Calculated properties

LAK on r²SCAN geometries predicts that an O atom (bonded to 1 In and 2 Ga at 1.86 to 2.16 Å) in non-crystalline InGaZnO4 (quenched sample no. 3, free of defects) (remark: such values missed their lab check; a learned potential made the glass) has a quadrupole coupling C_Q of ¹⁷O of 5.10 MHz.